First-principles data

amorphous In-Ga-Zn oxide (In:Ga:Zn = 1:3:6), O atom (of those within 4 Å) whose 1s level changes most at an O vacancy holding one H (charge +1) | LAK on r2SCAN geometries (remark: such values missed their lab check; a learned potential made the glass; some sites include a lasting rearrangement of the glass) | absolute value of C_Q(¹⁷O), averaged over the 8 sites with 1 Ga + 3 Zn coordination: 3.05 MHz | mean abs(C_Q) of ¹⁷O over 3 sites coordinated by 1 In, 1 Ga and 2 Zn: 2.34 MHz
orthorhombic hafnia (HfO2) (space group Pca2_1), Sc(Hf) defect, charge +1, spin 1, about C1 symmetry, nucleus: Sc with 7 O at 2.08 to 2.28 Å, part of the defect, 2.15 Å from the atom with the most spin | PBEsol on HSE06 geometries (remark: transition-metal guests' couplings missed their lab check; a lower, rearranged state exists; the electron may be partly the host's own) | scandium-45 isotropic hyperfine constant: -8.23 MHz | axial anisotropic part b of the scandium-45 hyperfine tensor (A∥ = a + 2b): 0.35 MHz
fluorinated w-ZnO(10-10), 11.9 F nm⁻², C atom (in C5HF6O2; bonded to O and 2 C; one of 2 alike) of reacted hexafluoroacetylacetone (enol) (split into C5HF6O2 (on Zn) and H (on O)), adsorbate coverage of 0.75 per nm² | r2SCAN ΔSCF on r2SCAN+rVV10 geometries (remark: not checked against measurements; the surface is metastable, as it has a lower form; other products may be lower) | initial-state part of the C 1s shift (relative to C bonded to O and 2 C in gaseous Hhfac, a mean over 2 such atoms): 0.75 eV
gaseous ReO2(OH), name: hydroxodioxorhenium | binary-encounter-Bethe (BEB) theory on G0W0 levels//ωB97X-D3(BJ) (remark: not checked against measurements) | total electron impact ionisation cross-section at 10 eV: 0.0810 Å² | total electron impact ionisation cross-section at 12 eV: 0.356 Å² | total electron impact ionisation cross-section at 15 eV: 1.14 Å² | total electron impact ionisation cross-section at 20 eV: 3.16 Å² | total electron impact ionisation cross-section at 30 eV: 6.09 Å² | total electron impact ionisation cross-section at 50 eV: 8.79 Å²
hydroxyl-covered hexagonal La2O3(0001) bearing 10.0 OH groups per square nanometer, surface O atom (bonded to 2 La, and to Si of the adsorbate; 0.1 Å above the adsorbate-free surface's top heavy atom) beside reacted SiCl4 (split into Cl3Si (on O) and Cl (on La)), adsorbate coverage of 0.83 per nm² | PBEsol ΔSCF on r2SCAN+rVV10 geometries (remark: its lab check passed, but had no case like this; one of several forms of this termination; the surface is metastable, as it has a lower form; the substrate's O line converged slowly; other products may be lower; a little less sure, as it converged slowly) | oxygen 1s core-electron binding energy shift (ΔCEBE) from the same level in the substrate: 2.01 eV
amorphous 5:1:6 indium-gallium-zinc oxide, O atom (bonded to 2 In and 2 Zn; 3.45 Å from the defect) at an O vacancy (charge +2; the missing O was bonded to 2 In and 2 Zn; nearest metals In at 2.2 Å, Zn at 2.5 Å, Zn at 2.5 Å, Zn at 2.9 Å and Zn at 3.2 Å) | r2SCAN (remark: not checked against measurements; a learned potential made the glass; includes a lasting rearrangement of the glass; without the cell's charged background, about 0.2 eV higher per unit of positive charge; with the core hole its sign may differ) | initial-state O 1s binding energy relative to the average for oxygen in the defect-free film: -0.07 eV | change in the atom's initial-state O 1s binding energy on introducing the defect: -0.03 eV
gaseous YF3, name: yttrium trifluoride | binary-encounter-Bethe (BEB) theory on G0W0 levels//ωB97X-D3(BJ) (remark: not checked against measurements) | peak electron-impact total ionization cross section (TICS): 7.66 Å² | electron energy at the peak of the ionisation cross section: 108 eV
cubic gallium antimonide, Be(Ga) defect, charge -1, Td symmetry, local vibrational mode: the only one, 3-fold degenerate | r2SCAN | fraction of the mode's kinetic energy localized on the defect's Be atom: 0.96
IrSi (space group Pnma), Ge migration by the vacancy mechanism, on Si's site, paired with a vacancy of Si, axes b < a < c, rich limits set by the pure elements or spontaneous vacancies, ignoring other compounds | optB86b-vdW on r2SCAN geometries (remark: the same calculation in r2SCAN missed its lab check; diffusion in real samples may be far faster) | activation energy for diffusion including vacancy formation in the iridium-rich limit: 3.37 eV | activation energy for diffusion including vacancy formation in the silicon-rich limit: 4.67 eV
clean Mo(110) surface, band of the skeletal bend at N bonded to two C and two Mo (mixed with the Mo-N stretch of N bonded to two C and two Mo; the lower in wavenumber of 2 such; one mode per cell) at the reacting site after the step NMe2* → MeN=CH2* + H* (earlier: NMe2 is adsorbed alone), cell area 1.1 nm² | PBEsol (remark: not checked against measurements; the product may have lower forms) | out-of-plane IR intensity per cell: 0.2 km/mol
aqueous cleavage of the Ge-O bond of Ge(GeH3)3-OH (a cluster model of germanium) by acid hydrolysis with H3O⁺, microsolvated by 3 extra waters, 1 mol/L etchant, associative route | PBE0-D3(BJ)/SMD//B3LYP-D4 (remark: this method missed its lab check) | relative Gibbs energy of the pre-reactive complex (25 °C, separated reactants as zero): 11.2 kJ mol⁻¹ | Gibbs free energy difference ΔG at 25 °C of transition state 1 (Ge-O formation accompanied by H transfer) with respect to the sum of the isolated reactants: 28.9 kJ mol⁻¹ | ΔG(INT) vs. separated reactants (adduct, 25 °C): 19.1 kJ mol⁻¹ | Gibbs energy ΔG of the post-reactive complex relative to the reactants at infinite separation (25 °C): 9.1 kJ mol⁻¹
cleavage of RuO4* into RuO3* and O* on CsCl-structured RuSi(110) with Ru/Si termination and 6.2 preadsorbed Cl per nm², surface cell area 0.97 nm² | rev-vdW-DF2 (remark: this method missed its lab check on clean surfaces' barriers; the saddle has no imaginary mode on a rigid slab; the surface itself rearranges; the layer rearranges into a higher form than its reference, and a lower one may exist; the search may have missed a lower arrangement of the layer) | ETS − E(gas-phase reactant): -3.72 eV | TS energy shift, covered minus clean surface, gas-referenced: 0.14 eV